Crystal  Symmetry  Functional  Result
tetragonal La2CoN2  #139  r2SCAN + SOC  orbital moment per Co atom (M ∥ c) 0.045 μB
monoclinic FeNi6Pt2  #12  r2SCAN + SOC  μ_orb of Fe (spins ∥ [1 0 0.30]) 0.053 μB; μ_orb of Pt (spins ∥ [1 0 0.30]) 0.092 μB; μ_orb of Fe (spins ∥ [0.05 0 1]) 0.050 μB; μ_orb of Pt (spins ∥ [0.05 0 1]) 0.070 μB
hexagonal NbFe6Ge6  #191  r2SCAN + SOC  orbital moment per Fe atom (M ∥ c) 0.060 μB; orbital magnetic moment of iron with spins along the a axis 0.058 μB
tetragonal CoNi2Zn4  #139  r2SCAN + SOC  Co orbital moment for magnetization along [110] 0.053 μB
monoclinic Ca2Mn2C3  #12  r2SCAN + SOC  μ_orb of Mn (spins ∥ [0.46 0 1]) 0.001 μB; Mn orbital moment for magnetization along [2 0 −1] 0.011 μB
C16 Zr2Fe  -  r2SCAN + SOC  orbital moment per Zr atom (M ∥ c) -0.007 μB; orbital moment per Fe atom (M ∥ c) 0.042 μB; orbital magnetic moment of iron with spins along the a axis 0.042 μB
MnPd3Pt4  C2/m  r2SCAN + SOC  μ_orb of Mn (spins ∥ [0.53 −0.08 1]) 0.028 μB; μ_orb of Mn (spins ∥ [0.03 1 −0.20]) 0.039 μB
orthorhombic K2Fe2O(C2O4)2Cl2·4H2O  #43  r2SCAN + SOC  orbital moment per Fe atom (M ∥ c) 0.018 μB; orbital moment per Cl atom (M ∥ c) 0.002 μB; orbital magnetic moment of iron with spins along the a axis 0.018 μB; orbital magnetic moment of chlorine with spins along the a axis 0.002 μB
ZrCoAs2  P4/nmm  r2SCAN + SOC  orbital moment per Zr atom (M ∥ c) 0.002 μB; orbital magnetic moment of zirconium with spins along the a axis 0.005 μB; orbital magnetic moment of cobalt with spins along the a axis 0.038 μB
orthorhombic HfFeZn2  #63  r2SCAN + SOC  orbital magnetic moment of hafnium with spins along the b axis -0.008 μB; orbital magnetic moment of iron with spins along the b axis 0.065 μB; orbital moment per Hf atom (M ∥ c) -0.039 μB
rhombohedral Ta2Co3Au2  #166  r2SCAN + SOC  orbital moment per Au atom (M ∥ c) 0.014 μB
Li2MnBr4  Cmmm  r2SCAN + SOC  orbital moment per Mn atom (M ∥ c) 0.012 μB; orbital magnetic moment of manganese with spins along the a axis 0.013 μB
V4MnFe3  P4/mmm  r2SCAN + SOC  orbital moment per Mn atom (M ∥ c) 0.011 μB; orbital magnetic moment of manganese with spins along the a axis 0.011 μB
V3CrGa2N2  P3m1  r2SCAN + SOC  Cr orbital moment for magnetization along [243] -0.016 μB; orbital magnetic moment of chromium with spins along the a axis -0.015 μB
tetragonal Zr2TaFe  #99  r2SCAN + SOC  orbital magnetic moment of tantalum with spins along the a axis -0.017 μB
tetragonal Zr2Co2Ag  #127  r2SCAN + SOC  orbital moment per Zr atom (M ∥ c) 0.004 μB; orbital magnetic moment of zirconium with spins along the a axis -0.002 μB